trigonal Co3Zn2Ga in P-3m1, #164
functional: DFT (PBEsol)
density of electronic states g(E) within roughly 0.2 eV on either side of the Fermi level: 1.006 states/eV per atom

Ti2Co3Ir in R-3m, +3.38% shear strain between [11-20] and [0001]
functional: DFT (LDA)
density of electronic states g(E) within roughly 0.2 eV on either side of the Fermi level: 1.417 states/eV per atom

orthorhombic Cs2ZnCl3F2 in Amm2, #38, under uniaxial strain of -0.5% in the [010] direction
functional: DFT (PBEsol)
density of electronic states g(E) within roughly 0.2 eV on either side of the Fermi level: 0.879 states/eV per atom
ΔE vs. the undeformed cell: 0.050 meV atom⁻¹
uniaxial tensile stress (negative in compression): -0.071 GPa

C15 HfW2 in Fd-3m, #227
functional: r²SCAN-L
density of electronic states g(E) within roughly 0.2 eV on either side of the Fermi level: 0.394 states/eV per atom

hexagonal Pd5Cu in P-6m2, #187
functional: DFT (r2SCAN)
density of electronic states g(E) within roughly 0.2 eV on either side of the Fermi level: 1.569 states/eV per atom
G_Hill: 41.32 GPa
polycrystalline Young's modulus (Hill): 115.1 GPa
C11: 249.8 GPa
C12: 171.6 GPa
C13: 123.0 GPa

NiFe3O6 in Cmmm
functional: vdW-DF
remark: not the ground state; doubtful: the cell isn't fully relaxed
density of electronic states g(E) within roughly 0.2 eV on either side of the Fermi level: 0.950 states/eV per atom
degree of spin polarisation around EF: -78.09 %
maximum spin magnetic moment on a single atom: 2.520 μB

monoclinic CuAsSe in P21/m, #11, keeping the AgAsSe lattice
functional: DFT (PBEsol)
density of electronic states g(E) within roughly 0.2 eV on either side of the Fermi level: 0.200 states/eV per atom

tetragonal NbPd2Al in P4/mmm, #123
functional: AM05
density of electronic states g(E) within roughly 0.2 eV on either side of the Fermi level: 0.616 states/eV per atom
average vF: 4.782 10⁵ m/s

monoclinic ScGe2 in C2/m, #12
functional: hybrid DFT (HSE06)
density of electronic states g(E) within roughly 0.2 eV on either side of the Fermi level: 0.234 states/eV per atom

tetragonal InAlAsSb in P4/mmm, #123
functional: optB88-vdW
density of electronic states g(E) within roughly 0.2 eV on either side of the Fermi level: 0.588 states/eV per atom
average vF: 6.919 10⁵ m/s

tetragonal HgSnSeTe in P4/mmm, #123
functional: rVV10
density of electronic states g(E) within roughly 0.2 eV on either side of the Fermi level: 0.421 states/eV per atom
average vF: 5.942 10⁵ m/s
energy difference ΔE with respect to the Amm2 phase: -94.04 meV atom⁻¹

monoclinic Li5RhO4 in C2/m, #12
functional: DFT (LDA)
density of electronic states g(E) within roughly 0.2 eV on either side of the Fermi level: 0.481 states/eV per atom
degree of spin polarisation around EF: -98.12 %
maximum spin magnetic moment on a single atom: 1.212 μB

TaW4Cr4 in I4/mmm, -2% biaxial strain in the (001) plane
functional: hybrid DFT (HSE06)
density of electronic states g(E) within roughly 0.2 eV on either side of the Fermi level: 0.361 states/eV per atom

monoclinic MoSnSSe3 in Cm, #8, keeping the HfSnSSe3 lattice
functional: optPBE-vdW
density of electronic states g(E) within roughly 0.2 eV on either side of the Fermi level: 0.449 states/eV per atom

CuAl6 in C2/m, at 15 GPa
functional: hybrid DFT (HSE06)
density of electronic states g(E) within roughly 0.2 eV on either side of the Fermi level: 0.243 states/eV per atom

tetragonal Ta2CrCu in P4/mmm, #123
functional: optB86b-vdW
density of electronic states g(E) within roughly 0.2 eV on either side of the Fermi level: 0.917 states/eV per atom
average vF: 2.908 10⁵ m/s

cubic YPt7 in Fm-3m, #225, keeping the ScPt7 lattice
functional: DFT (r2SCAN)
remark: doubtful
density of electronic states g(E) within roughly 0.2 eV on either side of the Fermi level: 0.905 states/eV per atom

cubic NbMoCo4 in F-43m, #216, keeping the MnNbCo4 lattice
functional: DFT (r2SCAN)
density of electronic states g(E) within roughly 0.2 eV on either side of the Fermi level: 1.786 states/eV per atom

monoclinic SnWSe4 in C2/m, #12
functional: DFT (LDA)
density of electronic states g(E) within roughly 0.2 eV on either side of the Fermi level: 0.394 states/eV per atom

tetragonal SrAg2Sn2 in P4/nmm, #129
functional: hybrid DFT (HSE06)
remark: doubtful
density of electronic states g(E) within roughly 0.2 eV on either side of the Fermi level: 0.455 states/eV per atom

tetragonal ZrVCu2Ge4 in P4mm, #99
functional: SOGGA
density of electronic states g(E) within roughly 0.2 eV on either side of the Fermi level: 0.286 states/eV per atom

1T-PdSe2, under uniaxial strain of +2.4% in the [0001] direction
functional: revTPSS
density of electronic states g(E) within roughly 0.2 eV on either side of the Fermi level: 0.401 states/eV per atom
average vF: 5.259 10⁵ m/s
ΔE vs. the undeformed cell: 1.159 meV atom⁻¹
uniaxial tensile stress (negative in compression): 0.898 GPa

La3In2Ga in P-3m1
functional: DFT (LDA)
density of electronic states g(E) within roughly 0.2 eV on either side of the Fermi level: 0.638 states/eV per atom

tetragonal Al4GaN4As in I-4m2, #119
functional: DFT (r2SCAN)
remark: doubtful
density of electronic states g(E) within roughly 0.2 eV on either side of the Fermi level: 0.100 states/eV per atom